First-principles data

Formula, Case, Method, Remark, Result
4H-SiC, "point defect O_i, total magnetic moment 1 μB for q = -1 and 0 μB for q = -2, metastable configuration at q = -1", r2SCAN meta-GGA, "one charge is never the lowest (negative U); from an extrapolated curve; such barriers missed their lab check, and real ones can be far lower", classical capture barrier from the configuration-coordinate curves (hole capture at charge -2) 0.02 eV
m-HfO2, "La_Hf–Li_i pair, charge +1, spin 1/2, about C1 symmetry, nucleus: Hf with 7 O at 1.99 to 2.26 Å, 2.23 Å from the atom with the most spin", HSE06 hybrid DFT, -, net spin on the atom (in its Voronoi cell) -0.013 electrons; net s spin on the atom (in its PAW sphere) -0.001 electrons; net p spin on the atom (in its PAW sphere) -0.001 electrons; net d spin on the atom (in its PAW sphere) -0.013 electrons
In_Si near the a-SiO2/a-InGaZnO4 interface (model 2), "4-coordinated site (all O) in amorphous SiO2, 5.7 Å away from interface 1", HISS, one site in one model; the same calculation in HSE06 missed its lab check, transition level above valence band of amorphous InGaZnO4 (0/-1) 0.90 eV
Ga2O3 in the amorphous state, "O atom (bonded to 3 Ga; 2.46 Å from the defect) at an O vacancy holding one H (charge +1; as H on metal; the missing O was bonded to 3 Ga; nearest metals Ga at 1.8 Å, Ga at 2.1 Å, Ga at 2.4 Å, Ga at 3.2 Å and Ga at 3.5 Å)", r2SCAN meta-GGA, such values missed their lab check; a learned potential made the glass, quadrupole coupling C_Q of ¹⁷O 5.86 MHz; field-gradient asymmetry η 0.26
hydroxylated (101) face of α-cristobalite SiO2 with 4.9 OH nm⁻² present as single silanols, "band of the Si-O stretch of OH bonded to Hf and Si (mixed with the torsion of OH bonded to Si; 2 modes per cell) at the reacting site before the step Hf-O-H* + ZrCl4 → Hf-O-ZrCl3* + HCl (earlier: HfCl4 binds at O-H and loses Cl as HCl, then H2O replaces the grafted group's Cl with OH, releasing HCl (three times)), computational cell 1.6 nm² in area", GGA-PBEsol, such values missed their lab check in r2SCAN+rVV10, harmonic wavenumber (intensity-weighted mean) 839 cm-1
uncovered Co(0001) surface, "removal of one surface atom as Co(g), periodic surface cell, 0.63 nm² in area", RPBE//r2SCAN+rVV10, not checked against measurements; an upper bound, "removal energy (at the easiest site found, with any ligands taken from the surface) 5.55 eV"
TiN(111)/o-Hf0.5Zr0.5O2/TiN(111) heterostructure with extra O at an areal density of 5.6 nm⁻², Ti atom (bonded to 1 C at 2.09 Å and 5 N at 2.10 to 2.17 Å; bonded to the added C; 2.3 Å into the electrode from the electrode's outer plane that the polarization points towards) at C on N's site (1.1 Å into the electrode from the electrode's outer plane that the polarization points towards) in a stack, r2SCAN meta-GGA, one small model of the interface; the oxide has a head-to-head domain wall, Bader charge of Ti (ground state) 1.80 e
2H-AlN, "Zr_Al–V_Al pair, charge state -1, total spin 1/2, approximate point group C1", PBEsol on HSE06 geometries, -, net spin on all the Al atoms 0.03 electrons; net spin on all the N atoms 0.97 electrons; net spin on all the Zr atoms 0.00 electrons
MoOCl4* → MoCl4* + O* on the Mo/Si-terminated (110) surface of tetragonal MoSi2, -, RPBE//rev-vdW-DF2, this method puts whole depositions too far uphill, reaction energy (each species adsorbed separately) -0.66 eV
reaction MoH2Cp2* → MoH2(Cp)* + (Cp)* on Mo(110) precovered with 10.3 CO per nm², slab area 1.75 × 10⁻¹⁴ cm² per cell, rev-vdW-DF2, this method missed its lab check on clean surfaces' barriers; the saddle has no imaginary mode on a rigid slab; any barrier to entering the layer is left out, energy of the transition state relative to the gas-phase reactant -1.65 eV
amorphous indium gallium zinc oxide with an atomic ratio of In:Ga:Zn = 1:4:1, "O atom (neighbours Ga at 1.91 Å (which has 4 O), Ga at 1.92 Å (5 O), Ga at 2.02 Å (5 O), Zn at 2.04 Å (3 O); 2.34 Å from the defect) at an O vacancy holding two H (charge 0; as two H on metals; the missing O was bonded to 1 In, 1 Ga and 2 Zn; nearest metals Zn at 1.9 Å, Zn at 2.0 Å, In at 2.2 Å, Ga at 2.3 Å and Ga at 3.6 Å)", r2SCAN ΔSCF, not checked against measurements; a learned potential made the glass; includes a lasting rearrangement of the glass, core-level O 1s binding-energy shift (relative to its element's mean in the defect-free film) 0.89 eV
a shorted capacitor of polar (Pca21) Hf0.5Zr0.5O2 (111) between Ir(111) electrodes, "6 cation planes thick, ordered alloy, fcc Ir strained to fit the film, abrupt single-domain model, polarization counted from cubic fluorite, with 1/2 O removed and 1/2 N added for each outermost cation at its top interface", RPBE on r2SCAN+rVV10 geometries, "not checked against measurements; such voltages were far off in lab checks, mostly with the wrong sign", "built-in voltage (top electron barrier minus bottom, at zero displacement field) -0.30 V"